Simulation summary

Compound; Symmetry; Method; Formation energy [eV/atom]
sodium titanium vanadium sulfide (NaTiVS₃); Cmcm, No. 63; r2SCAN; -1.35
Sr3IrIn3Ge2; P-62m; r2SCAN; -0.58
lanthanum nickel copper phosphide (La₂Ni₃CuP₄); P4̄m2, No. 115; r2SCAN; -1.02
LaAsSe3; Pnma; r2SCAN; -1.18
Mg2HfPd2; Cmmm; r2SCAN; -0.52
NaLi2ScBr6; C2; r2SCAN+rVV10; -1.83
BaHf15O31; P1; r2SCAN; -3.70
Ga₂Cu₂PtPdTi₂; P4̄m2, No. 115; r2SCAN; -0.56
intermetallic CrFe₃Ir₄; I4/mmm, No. 139; r2SCAN; -0.18
Mg4AuIn2; I4/mmm; r2SCAN; -0.29
AuSeO₃Br; P1̄, No. 2; r2SCAN+rVV10; -0.49
intermetallic LaPt₂In₅; Immm, No. 71; r2SCAN; -0.67